First-principles data

HSEsol predicts that zinc beryllium telluride (ZnBe3Te4) (space group P-43m, cubic) has a calculated direct gap Eg^dir of 2.58 eV, a calculated SOC-corrected band gap of 2.26 eV, a mass density of 5.36 g/cm³ and an energy above the lowest-energy combination of other phases of 20 meV per atom.
DFT (r2SCAN) gives the neutral point defect Va_O in KNbTeO6 (space group Ima2, orthorhombic) a change in net magnetic moment per vacancy of 0.00 μ_B.
r²SCANh gives lutetium chromium oxide (Lu2Cr3O12) (space group Fddd, orthorhombic) a cell volume per atom of 13.3 Å^3/atom.
r²SCAN+rVV10, against HSE06's band edges predicts that the point defect H_i in bismuth copper iodide (BiCuI4) (space group P4_122, tetragonal) has an EC − ED of 1.38 eV, an EA − EV of 1.57 eV and a depth ΔE of the deepest defect level from the closer of Ec and Ev of 1.00 eV.
DFT (r2SCAN) predicts that CoMnO2 (space group R-3m) has a magnetization M of 0.00 μB/atom.
DFT (r2SCAN) gives the Zr-Co-Al compound Zr6CoAl2 (space group P-62m, hexagonal) a mean energy for a set of vacant lattice sites of 2.23 eV.
r²SCAN+rVV10 gives Ca7AgCu6O12Cl4 (space group P1, triclinic) a largest local moment of 0.49 μ_B, a magnetisation μ0M of 0.02 T and a magnitude of the spin polarisation of the Fermi-level density of states of 28 %.
DFT (r2SCAN) gives Li2ThGe2 (space group P21/m) a ΔEf of -0.60 eV per atom.